First-principles data

TaVTi4Ga2 [I4/mmm], under biaxial strain of -2% in the (001) plane by r²SCAN → mean atomic volume 16.0 Å³ per atom
CaLa2SiO6 [R-3] by GGA-PBEsol → theoretical lowest direct bandgap 4.278 eV
NbMo2RuN4 [P3m1] by PET-MAD-S 1.6 (machine-learned potential) → heat of formation -0.47 eV/atom
Cu2HgTiTe4 [I-42m] by r²SCAN → lowest ω_opt(Γ) (< 0 if imaginary) 34.56 cm⁻¹
RuCu4 [I4/mmm] by GGA-PBEsol → lowest ω_opt(Γ) (< 0 if imaginary) 100.6 cm⁻¹, ab-plane electron-phonon resistivity at 300 K 9.318 μΩ-cm, phonon contribution to the c-axis resistivity at 300 K 23.82 μΩ-cm, λ_ep 0.611, average distance an electron travels between collisions at 300 K 9.033 nm
In3GaBi4 [P-4m2] by GGA-PBEsol → mean atomic volume 36.4 Å³ per atom
AgIrS2 [P-3m1] by rev-vdW-DF2 → heat of formation -0.28 eV/atom
Ta3C2 [P-3m1] by GGA-PBEsol → ρ_0 × λ (∥ c) 16.33 10⁻¹⁶ Ω m²